r2SCAN+rVV10 run on pristine Ru(0001), surface Ru atom (bonded to 9 Ru, and to F of the adsorbate; level with the adsorbate-free surface's top heavy atom; one of 3 alike) beside intact adsorbed HfF4, adsorption density 0.99 nm⁻² finished: shortest bond length Ru-Ru = 2.60 Å, longest bond length Ru-Ru = 2.74 Å, bond length Ru-F (to the adsorbate) = 2.24 Å